First-principles data

With r2SCAN meta-GGA, we obtain for hexagonal Ni₂SbTe₂ (space group P6₃/mmc) a total magnetic moment per atom of 0.00 μB/atom. Calculations on tetragonal Th₃Ga₄ (001) (space group P4̄m2) with DFT (PBE) yield a work function Φ of 2.62 eV. With r2SCAN meta-GGA, we obtain for tetragonal PrCuAl₃ (space group I4mm) an average volume per atom of 19.1 Å^3/atom. With r2SCAN meta-GGA, we obtain for tetragonal Ag₃VS₄ (space group I4̄2m) a total magnetic moment per atom of 0.00 μB/atom.